First-principles data

formula	space group	case	theory	remark	result
ordered TiTa0.5Nb1.5(010) slab	P-1, triclinic	10.7 Å film	vdW-DF-cx	doubtful: it includes the strain energy of another functional's geometry	surface energy per unit area 2.69 J/m²
Ti3Ir2NiGa3	P-62m, hexagonal	-	MACE-MPA-0 (machine-learned potential)	-	ΔH_f -0.74 eV atom⁻¹
CaLaCuGa	F-43m	(110) surface, 5.1 Å film	HSE12s	-	workfunction 3.01 eV
Ti6TaIn5	Cmmm, orthorhombic	-	DFT (r2SCAN)	-	atomic volume 18.7 Å^3/atom
LaPtBi(11-20) slab	P63mc, hexagonal	4.7 Å film	r2SCAN+SOC	-	conduction band minimum below the vacuum level 3.56 eV
HfZrSbAs(11-20) slab	P-3m1, trigonal	5.8 Å film	hybrid DFT (HSE06)	-	theoretical bandgap 0.00 eV
RhCo(110) slab	I41/amd, tetragonal	9.0 Å film	hybrid DFT (HSE06)	doubtful: it includes the strain energy of another functional's geometry	surface energy per unit area 1.95 J/m²
Ba3CrN3(0001) slab	P63/m, hexagonal	10.8 Å film	DFT (r2SCAN)	-	average distance from each atom to its closest neighbor 2.139 angstrom; slab thickness between the outermost nuclei 8.182 angstrom; shortest interatomic contact 1.711 angstrom
Sr4Zn2AlSi5	P-6m2, hexagonal	Ag on the Zn site, 1 in 6	r2SCAN+SOC	doubtful: it includes the strain energy of another functional's geometry	substitution energy E_sub 0.37 eV
Na3InP2O8	C2/m, monoclinic	Se on the O site (site 3 of 3), 1 in 24	r2SCAN+D3(BJ)-ATM	-	substitution energy E_sub 4.23 eV
RuCuZn2	Fm-3m	(110) surface, 8.3 Å film	hybrid DFT (HSE06)	doubtful: the average over energy may be far from the value at the Fermi level itself, and can even change the other way	density of states within about 0.2 eV of the Fermi energy 0.243 states/eV per atom
Ag3AuSn4Sb4	P-43m	-	DFT (PBEsol)	-	Hill-averaged shear modulus G_H 4.87 GPa; aggregate Young's modulus Y (VRH) 14.28 GPa; highest phonon frequency at q = 0 for the cell used in the calculation 126.0 cm-1; ΔH_mix relative to AgSnSb (F-43m) and AuSnSb (F-43m) 1.35 meV atom⁻¹; Poisson's ratio (Hill) 0.465; longitudinal sound speed in the polycrystalline material 3.048 km/s